Calculated properties

Within r2SCAN+rVV10, a Ti atom (in ClTi; bonded to Cl, and to 3 Ru of the surface) of the adsorbed product of the step TiCl2* → TiCl* + Cl* (earlier: TiCl4 dissociates at its bond to Cl, then the fragment gives Cl to the face) on adsorbate-free Ru(0001) (adsorbed at a surface density of 0.99 × 10¹⁴ per cm²) (remark: the product may have lower forms) is found to have a bond length d(Ti-Cl) of 2.24 Å, a minimum Ti–Ru bond distance to the substrate of 2.37 Å, a maximum bond length r_max(Ti–Ru_surf) of 2.54 Å and a height above the topmost non-hydrogen atom of the adsorbate-free surface of 1.9 Å.